Calculated properties

r²SCAN run on B₂CO in I-42d, no. 122, P = 5 GPa finished: unit-cell edge length a = 3.686 angstrom, unit cell dimension c = 7.431 angstrom, ρ = 3.264 g/cm³, average nearest-neighbor distance = 1.580 angstrom
r²SCAN run on MgCN₂ in P6₃/mmc, no. 194, P = 1.5 GPa finished: unit-cell edge length a = 3.232 angstrom, unit cell dimension c = 9.407 angstrom, ρ = 2.510 g/cm³, average nearest-neighbor distance = 1.463 angstrom, distance from nitrogen to the closest atom in its first coordination shell = 1.224 angstrom, maximum distance from N to its first-shell neighbors = 1.224 angstrom
r²SCAN run on BeAg₂I₄ in I-42m, no. 121 finished: unit-cell edge length a = 6.520 angstrom, unit cell dimension c = 11.68 angstrom, ρ = 4.899 g/cm³, average nearest-neighbor distance = 2.547 angstrom, average I nearest-neighbor distance = 2.430 angstrom
r²SCAN run on ordered PbS₀.₄Se₀.₂Te₀.₄ in C2/m, no. 12 finished: unit-cell edge length a = 14.63 angstrom, b-axis length = 4.409 angstrom, unit cell dimension c = 10.80 angstrom, ρ = 7.856 g/cm³, average nearest-neighbor distance = 3.055 angstrom, lattice angle β of the conventional cell = 119.5 deg
r²SCAN run on Ti3In in I4/mmm, +1% uniaxial strain along [001] finished: unit-cell edge length a = 4.039 angstrom, unit cell dimension c = 8.858 angstrom, ρ = 5.938 g/cm³, average nearest-neighbor distance = 2.856 angstrom, distance from titanium to the closest atom in its first coordination shell = 2.856 angstrom, maximum distance from Ti to its first-shell neighbors = 2.997 angstrom
r²SCAN run on Ni₅SiAs in P4/mmm, no. 123, +0.5% [001] uniaxial strain finished: unit-cell edge length a = 3.575 angstrom, unit cell dimension c = 6.341 angstrom, ρ = 8.123 g/cm³, average nearest-neighbor distance = 2.371 angstrom, distance from nickel to the closest atom in its first coordination shell = 2.346 angstrom, maximum distance from Ni to its first-shell neighbors = 2.528 angstrom
r²SCAN run on CoBiS in Pmn2₁, no. 31, (010) in-plane biaxial strain of +0.75% finished: unit-cell edge length a = 3.715 angstrom, b-axis length = 4.950 angstrom, unit cell dimension c = 5.999 angstrom, ρ = 9.029 g/cm³, average nearest-neighbor distance = 2.386 angstrom, distance from cobalt to the closest atom in its first coordination shell = 2.291 angstrom
r²SCAN run on ordered Ge₂.₅Si₀.₅N₄ in F-43m, no. 216, (111) in-plane biaxial strain of +0.75% finished: unit-cell edge length a = 8.171 angstrom, ρ = 6.128 g/cm³, average nearest-neighbor distance = 1.887 angstrom, distance from nitrogen to the closest atom in its first coordination shell = 1.811 angstrom, maximum distance from N to its first-shell neighbors = 2.015 angstrom, strain along the (111) plane normal = -0.220 %